According to HSE06 on r2SCAN geometries, an In atom (bonded to 5 O; to 6 O without the defect; 3.47 Å from the defect) at interstitial H (charge -1; as H on metal; nearest metals Zn at 1.7 Å, In at 1.9 Å, In at 3.1 Å, Zn at 3.2 Å and In at 3.2 Å) in a-In–Ga–Zn–O with cation ratio In:Ga:Zn = 4:1:1 (remark: such values missed their lab check, which had only other elements; a learned potential made the glass; usually not the lowest form at this charge) has a ¹¹⁵In quadrupolar coupling constant C_Q of 252 MHz.
At the LAK on r2SCAN geometries level, an In atom (bonded to 5 O; 3.31 Å from the defect) at an O vacancy holding two H (charge 0; as two H on metals; the missing O was bonded to 2 In and 1 Zn; nearest metals Zn at 1.9 Å, In at 2.2 Å, In at 2.4 Å, Zn at 3.2 Å and In at 3.4 Å) in amorphous indium zinc oxide with an atomic In:Zn ratio of 5:1 (remark: such values missed their lab check, which had only other elements; a learned potential made the glass; the structure isn't a minimum in HSE06; the sign means little, as η is near 1) shows a ¹¹⁵In quadrupolar coupling constant C_Q of -194 MHz.
At the LAK on r2SCAN geometries level, an In atom (bonded to 5 O; to 6 O without the defect; 2.61 Å from the defect) at an O vacancy holding two H (charge +2; as one H on metal and a hydroxyl; the missing O was bonded to 1 In and 2 Ga; nearest metals Ga at 1.8 Å, Ga at 2.0 Å, In at 2.6 Å, In at 3.3 Å and In at 3.3 Å) in amorphous In-Ga oxide (In:Ga = 2:1) (remark: such values missed their lab check, which had only other elements; a learned potential made the glass; includes a lasting rearrangement of the glass) shows a ¹¹⁵In quadrupolar coupling constant C_Q of 174 MHz.
At the HSE06 on r2SCAN geometries level, an In atom (bonded to 6 O at 2.03 to 2.64 Å) in a-In–Ga–Zn–O with cation ratio In:Ga:Zn = 3:1:1 (defect-free, quenched sample 7) (remark: such values missed their lab check, which had only other elements; a learned potential made the glass) shows a ¹¹⁵In quadrupolar coupling constant C_Q of 215 MHz.
According to r2SCAN meta-GGA, an In atom (bonded to 6 O at 2.10 to 2.49 Å) in In2O3 in the amorphous phase (defect-free, quenched sample 5) (remark: such values missed their lab check, which had only other elements; a learned potential made the glass) has a ¹¹⁵In quadrupolar coupling constant C_Q of -181 MHz and an EFG asymmetry parameter η of 0.44.
According to r2SCAN meta-GGA, an In atom (bonded to 6 O at 2.06 to 2.59 Å) in amorphous indium gallium oxide with an atomic In:Ga ratio of 3:1 (defect-free, quenched sample 7) (remark: such values missed their lab check, which had only other elements; a learned potential made the glass) has a ¹¹⁵In quadrupolar coupling constant C_Q of -245 MHz and an EFG asymmetry parameter η of 0.76.
At the LAK on r2SCAN geometries level, an In atom (bonded to 6 O; 3.46 Å from the defect) at an O vacancy with two H 2.1 and 4.1 Å away (charge +2; as one H on metal and a hydroxyl; the missing O was bonded to 1 In and 2 Ga; the metals nearest to the vacant site are Ga at 2.4 Å, In at 2.5 Å, Ga at 2.6 Å, In at 3.2 Å and In at 3.3 Å) in a-In–Ga–Zn–O with cation ratio In:Ga:Zn = 3:2:1 (remark: such values missed their lab check, which had only other elements; a learned potential made the glass) shows a ¹¹⁵In quadrupolar coupling constant C_Q of -308 MHz.
According to HSE06 on r2SCAN geometries, an In atom (bonded to 5 O; 3.65 Å from the defect) at an O vacancy with one H 3.8 Å away (charge -1; as H on metal; the missing O was bonded to 3 In and 1 Zn; the metals nearest to the vacant site are Zn at 1.8 Å, In at 1.8 Å, In at 2.2 Å, Zn at 2.9 Å and In at 3.2 Å) in amorphous indium zinc oxide with an atomic In:Zn ratio of 2:1 (remark: such values missed their lab check, which had only other elements; a learned potential made the glass; it may ionize in a larger cell; metals trap two of the electrons, and in HSE06 such forms are almost never as stable as charge +1) has a ¹¹⁵In quadrupolar coupling constant C_Q of 214 MHz.
According to r2SCAN meta-GGA, an In atom (bonded to 5 O at 2.04 to 2.55 Å) in a-In–Ga–Zn–O with cation ratio In:Ga:Zn = 10:1:1 (defect-free, quenched sample 7) (remark: such values missed their lab check, which had only other elements; a learned potential made the glass) has a ¹¹⁵In quadrupolar coupling constant C_Q of 304 MHz and an EFG asymmetry parameter η of 0.51.
At the r2SCAN meta-GGA level, an In atom (bonded to 6 O; 3.96 Å from the defect) at interstitial H (charge -1; as H on metal; nearest metals Ga at 1.7 Å, In at 1.9 Å, Ga at 3.0 Å, Ga at 3.3 Å and In at 3.3 Å) in amorphous indium gallium oxide with an atomic In:Ga ratio of 1:2 (remark: such values missed their lab check, which had only other elements; a learned potential made the glass; usually not the lowest form at this charge) shows a ¹¹⁵In quadrupolar coupling constant C_Q of -184 MHz and an EFG asymmetry parameter η of 0.66.
At the LAK on r2SCAN geometries level, an In atom (bonded to 5 O; 3.49 Å from the defect) at an O vacancy with one H 2.5 Å away (charge -1; as H on metal; the missing O was bonded to 1 In and 2 Zn; the metals nearest to the vacant site are Zn at 1.2 Å, In at 1.9 Å, Zn at 2.8 Å, Ga at 3.1 Å and Ga at 3.4 Å) in low-density amorphous InGaZnO4 (5.24 g/cm³) (remark: such values missed their lab check, which had only other elements; a learned potential made the glass; metals trap two of the electrons, and in HSE06 such forms are almost never as stable as charge +1) shows a ¹¹⁵In quadrupolar coupling constant C_Q of -291 MHz.
According to r2SCAN meta-GGA, an In atom (bonded to 5 O at 2.10 to 2.28 Å) in amorphous In-Ga-Zn oxide (In:Ga:Zn = 2:1:3) (defect-free, quenched sample 4) (remark: such values missed their lab check, which had only other elements; a learned potential made the glass) has a ¹¹⁵In quadrupolar coupling constant C_Q of 256 MHz and an EFG asymmetry parameter η of 0.61.